When the reaction Hacac → C5H7O2* + H* (by C-H scission; Hacac = acetylacetone (enol)) on bare Ru(0001) (1.01 nm² cell) is calculated with RPBE//r2SCAN+rVV10 (remark: not checked against measurements), the adsorbed-product state energy with respect to the isolated reactants (with annealing of the surface) is -0.27 eV.
We ran PBEsol ΔSCF on r2SCAN geometries on a B atom occupying a Si lattice site next to a vacancy on the C sublattice (B$_{\mathrm{Si}}$–V$_{\mathrm{C}}$) in 4H-SiC (4H polytype, charge +1, on the C site with 4 Si at 1.88 to 1.90 Å and the Si site with 4 C at 1.89 to 1.90 Å, atom: B with 3 C at 1.64 Å, part of the defect) (remark: such values missed their lab check, which had only other elements) and found that its B 1s BE shift referenced to the boron-on-silicon defect with charge -1 is 1.12 eV.
When the aqueous reaction HCl + Ta(O)(OH)2(NHTa(O)(OH)2) → Ta(O)(OH)2(NH2) + Ta(O)Cl(OH)2 (undissociated molecules at 1 mol/L in pure water, no explicit solvent) is calculated with LC-ωPBE-D3(BJ)/SMD//B3LYP-D4 (remark: checked against only a few measurements), the free energy of reaction ΔG$_{r}$ (T = 25 °C) is -59.4 kJ mol⁻¹.
We ran r2SCAN on an O atom (bonded to 1 In, 2 Ga and 1 Zn at 1.84 to 2.30 Å) in amorphous phase of In-Ga-Zn-O with 1:2:1 cation stoichiometry (defect-free, melt-quenched sample 1) (remark: such values missed their lab check; a learned potential made the glass; the sign means little, as η is near 1) and found that its ¹⁷O quadrupolar coupling constant C_Q is 3.70 MHz and its η (EFG) is 0.93.
When an O atom (bonded to 3 Hf at 2.05 to 2.25 Å; 2.9 Å from the defect's centre; 4.3 Å into the amorphous HfO2 from the electrode's outer plane) at interstitial O (2.0 Å into the amorphous HfO2 from the electrode's outer plane) in a stack of TiN(001)/a-HfO$_{2}$/a-SiO$_{2}$/TiN(001) with 1.7 nm⁻² of excess O is calculated with r2SCAN ΔSCF (remark: atoms' shifts narrowly missed their lab check; one small model of the interface; includes a wider rearrangement of the stack; atoms move off their sites), the XPS binding-energy shift of O 1s from the same atom's defect-free value is -0.22 eV.
We ran r2SCAN on S substituting for Al at the Σ5 (210)[001] symmetric tilt grain boundary in NiAl with the CsCl structure (one segregated atom for every 0.73 nm² of boundary) (remark: not checked against measurements) and found that its lowest segregation energy, referenced to a substitutional site in bulk NiAl (negative values favour segregation) is -1.90 eV.
When adsorbed I2 on silicon-terminated MoSi$_{2}$(10$\bar{1}$1) (hexagonal polymorph) is calculated with optB88-vdW//rev-vdW-DF2 (remark: the same calculation in rev-vdW-DF2 missed its lab check on binding energies; some starts fell apart, so it may be short-lived), the harmonic ΔG$_{ads}$ at 200 °C, 10 Pa is 0.17 eV, the harmonic ΔG$_{ads}$ at 300 °C, 10 Pa is 0.40 eV and the harmonic ΔG$_{ads}$ at 400 °C, 10 Pa is 0.63 eV.
We ran HSE06 on a Zn atom occupying a Ge lattice site (Zn$_{\mathrm{Ge}}$) in quartz-type GeO$_{2}$ (remark: this charge state isn't settled) and found that its Zn–O nearest-neighbour bond length for charge +4 is 1.99 Å, its magnitude of the Zn displacement from its lattice site for defect charge +4 is 2.47 Å, its Zn–O nearest-neighbour bond length for charge +2 is 1.83 Å, its magnitude of the Zn displacement from its lattice site for defect charge +2 is 1.94 Å, its Zn–O nearest-neighbour bond length for charge -1 is 1.87 Å and its magnitude of the Zn displacement from its lattice site for defect charge -1 is 0.37 Å.